Simulation summary

| formula | symmetry | case | theory | remark | result |
|---|---|---|---|---|---|
| LaCaPTe | R3m | (11-20) face, 19.5 Å film | mBEEF | - | calculated band gap 1.18 eV |
| manganese cobalt lead antimonide Mn4Co8PbSb3 | Pm-3m | - | SevenNet-0 (machine-learned potential) | - | volume 13.7 Å³ per atom |
| cesium lithium bismuth bromide CsLi2BiBr6 | R-3 | - | DFT-r2SCAN | - | formation energy -1.57 eV per atom |
| Sr2TaNbO7 | Amm2 | - | DFT-HSE06 | doubtful: it includes the strain energy of another functional's geometry | energy of mixing from Sr2Ta2O7 and Sr2Nb2O7 in the Cmcm structure 0.206 meV/atom |
| ordered W0.25Mo0.75 | Fm-3m | iron substituting for molybdenum (next to 4 Mo and 4 W), 4.17% Fe | DFT-PBEsol | doubtful: the moment doesn't fit the electron count, so bands are partly filled on this k-mesh | net spin moment of the cell 3.029 μB; largest spin moment on one atom 2.248 μB |
| CuGeAsSe | R3m | (11-20) face, 5.9 Å film | vdW-DF2 | doubtful | density of states within about 0.2 eV of the Fermi level 0.479 states/eV per atom |
| potassium scandium selenide KScSe2 | - | slab model of the (11-20) surface, about 14 Å thick (on the ordered crystal's own axes) | DFT-PBEsol | - | lattice constant a 6.796 Å; lattice constant b 7.670 Å; mean distance to the nearest neighbour 2.762 Å; height between the outermost atoms 12.55 Å |
| strontium magnesium carbide Sr3MgC8 | Cm | - | BEEF-vdW | doubtful | hole mass (harmonic mean over directions) 7.649 m_e |
| MnIr2Ni6 | P-1 | - | DFT-PBEsol | not the ground state | net magnetic moment 0.35 μB per atom |
| CrB-type YGe | Cmcm | - | DFT-r2SCAN | - | volume 22.7 Å³ per atom |
| ZrNiCu4 | F-43m | neutral Ni-on-Cu antisite, 24-atom cell, from the pure elements | DFT-PBEsol | - | formation energy -0.22 eV |
| Ti5ZnGa2 intermetallic | I4/mmm | (100) face, 6.0 Å film | DFT-r2SCAN | - | work function 4.00 eV |